Computed values

At the r²SCAN level, the (01-12) surface of rhombohedral SrHf(BO3)2 (space group R-3) (O termination above B, O, O and SrHf, from the bulk band edges) shows an electron affinity of 1.8 eV.
At the r²SCAN level, the (110) surface of cubic GaAl3N4 (space group P-43m) (GaAlN2 termination above Al2N2, from the bulk band edges) shows an electron affinity of 2.4 eV.